First-principles data

Compound; Symmetry; Case; Method; Result
Y4Mg2RuSi3; Immm; no spin; DFT-r2SCAN; "density 4.47 g/cc; E_coh per atom 4.62 eV/atom; density of states at the Fermi energy 0.48 per eV per atom"
Cs₂Ni₃Sn₇; P6/mmm; -; DFT-r2SCAN; E_f -0.19 eV/atom
Li2MgSnSe4; Pc; gap: HSE06, wavelength: 589, thickness: 500; an independent-particle absorption spectrum (r2SCAN+rVV10, shifted to HSE06's gap); "computed optical absorption edge minus bandgap 0.02 eV; index of refraction at 589 nm 2.39; birefringence (λ = 589 nm) 0.020"
NiNbS2; P63mc; -; PBEsol, from the elastic constants; "longitudinal elastic wave velocity of the polycrystalline aggregate 6.62 km/s; shear-wave speed in the polycrystal 3.62 km/s; Debye temperature θD calculated from elastic constants 480 K"
NeCoF₃; P4/mbm; -; r2SCAN+U; computed band-gap energy 2.46 eV
vaterite LuBO3; C2/c; -; PBE0; computed band-gap energy 8.12 eV
CsBi₃F₁₀; Fm-3m; -; DFT-HSE06; E_f -2.54 eV/atom
TlTaO₃; Fd-3m; -; DFT-r2SCAN; "density 9.50 g/cc; E_coh per atom 6.19 eV/atom"
MnFeVO₄; P4₁22; -; r2SCAN+U; mean atomic volume 11.0 Å³/atom
Ti4SiSb2; I4/mcm; -; DFT-PBE; mean atomic volume 18.6 Å³/atom
BrF₂; P1; -; r2SCAN+rVV10; mean atomic volume 17.6 Å³/atom
ScMgAlH8; P2; -; DFT-r2SCAN; mean atomic volume 9.2 Å³/atom